Computed values

According to r2SCAN, SrAl3(001) (space group Cmcm) has a surface energy of 0.93 J/m2.
According to HSE06, Ag3InF6 (space group P-31c) has a calculated least direct gap of 2.69 eV.
At the r2SCAN level, UHf3C4(100) (space group Pm-3m) (remark: on the UHfC2 side of (100), N next to U, H to C) shows an energy of NH3's fragments side by side in r2SCAN of -0.60 eV.
At the r2SCAN level, RbNdS2 (space group R-3m) (remark: 4f moments left out) shows a net magnetic moment of 0.00 μB/atom.
According to r2SCAN+rVV10, Te4S5(100) (space group C2) has a surface energy of 0.21 J/m2.
At the r2SCAN level, CsCl-type DyMg shows a shear modulus of 22 GPa and a Young's modulus of 56 GPa.
At the r2SCAN level, Hf18Si19 (space group Pmmn) shows a net magnetic moment of 0.00 μB/atom.
According to r2SCAN+U, Mn3In3TiSbO12 (space group R3) has a volume of 12.3 Å³/atom.
At the HSE06 level, MgBeAlSi2P5 (space group P1) shows a calculated band gap of 2.27 eV.
According to r2SCAN, Er3Ru2GaGe2 (space group Cmc21) has a bulk modulus of 110 GPa.
At the r2SCAN level, Zr6Pd16Ge7 (space group Fm-3m) shows a volume of 16.2 Å³/atom.
According to r2SCAN, AlTi33N36 (space group P4mm) has a volume of 9.9 Å³/atom.
At the r2SCAN level, the (01-15) surface of V12Co8ZnSi3 (space group R-3m) shows a surface energy of 2.58 J/m2.
At the r2SCAN level, BaCaLuSi2O2N2F5 (space group I-4) shows a net magnetic moment of 0.00 μB/atom.
At the r2SCAN+D4 level, the (0001) surface of BiTe (space group P-3m1) shows a surface energy of 0.13 J/m2.
According to r2SCAN, BaMo4N6 (space group Pmm2) has a surface energy of the lowest termination of the easiest face of 0.93 J/m².
According to r2SCAN, quaternary Heusler TiFeCoAl has a formation energy of -0.47 eV/atom.
At the r2SCAN level, Li3Ag2Sc3In2O10 (space group P-3m1) shows a net magnetic moment of 0.00 μB/atom.
According to a learned potential, quasi-harmonic to first order, on a structure that the potential relaxed and DFT didn't, Sc3O (space group P-3m1) has a mean linear thermal expansion at 300 K by a learned potential of 12.2 10⁻⁶/K, a mean linear thermal expansion from 300 to 1000 K by a learned potential of 13.1 10⁻⁶/K, a mean Grüneisen parameter at 300 K by a learned potential of 1.48, a thermal pressure coefficient at 300 K by a learned potential of 2.87 MPa/K, a thermal expansion along a at 300 K by a learned potential of 10.3 10⁻⁶/K and a thermal expansion along b at 300 K by a learned potential of 10.3 10⁻⁶/K.
According to r2SCAN, Mn2FeNi4Cd4 (space group P4/mmm) has a largest atomic moment of 3.74 μB, a magnetisation of 0.81 T, a size of the spin polarisation at Fermi level of 23 % and a lead of parallel spins over the best other order of 9 meV per magnetic atom.
At the r2SCAN level, Sc6Ta3C8 (space group P-31m) (remark: the magnetic order is undecided) shows a net magnetic moment of 0.05 μB/atom.
At the r2SCAN level, Ca2Nb3Ge4 (space group Pnma) shows a density of 6.22 g/cm³, an energy above competing phases of 73 meV/atom, a cohesive energy of 4.89 eV/atom and a states at Fermi level of 0.65 per eV per atom.
At the r2SCAN+rVV10 level, Ga2Al2Ge3SiSe4 (space group R3m) shows a calculated band gap of 0.96 eV.
At the r2SCAN+rVV10 level, YSiTe3 (space group R-3) shows a density of 4.99 g/cm³, an energy above competing phases of 5 meV/atom and a cohesive energy of 4.22 eV/atom.
At the HSE06 level, KNa2As (space group Fm-3m) shows a calculated least direct gap of 1.19 eV, a calculated band gap with spin-orbit coupling of 1.10 eV, a density of 2.66 g/cm³ and an energy above competing phases of 27 meV/atom.
According to r2SCAN, Na2AgAl13Te20 (space group P1) has a net magnetic moment of 0.00 μB/atom.
According to HSE06, La2MgHfO6 (space group P21/c) has a calculated band gap of 6.18 eV.
According to r2SCAN, OsIr3 (space group P63/mmc) has a bulk modulus of 391 GPa.
At the r2SCAN level, AlTaN2(11-20) (space group P63mc) shows a surface energy of 1.96 J/m2.
According to HSE06, LiSc2Ti2N5 (space group P42/n) has a calculated band gap of 1.30 eV.
At the r2SCAN level, Zr24IrO47 (space group P1) shows a formation energy of -3.61 eV/atom.
According to r2SCAN, ZnGa8Al3As12 (space group P-42m) has a density of 4.88 g/cm³, an energy above competing phases of 21 meV/atom, a cohesive energy of 3.35 eV/atom and a states at Fermi level of 0.18 per eV per atom.